Simulation summary

| compound | system | theory | remark | quadrupole coupling C_Q of ¹⁷O [MHz] |
|---|---|---|---|---|
| low-density amorphous InGaZnO₄ (5.24 g/cm³) | O atom (bonded to 1 Ga and 2 Zn; 3.78 Å from the defect) at an O vacancy (charge +2; the missing O was bonded to 2 Ga and 1 Zn; nearest metals Ga at 2.2 Å, Zn at 2.3 Å, Ga at 2.6 Å, Zn at 3.0 Å and Ga at 3.3 Å) | LAK on r2SCAN geometries | such values missed their lab check; a learned potential made the glass; the structure isn't a minimum in HSE06; includes a lasting rearrangement of the glass | 5.28 |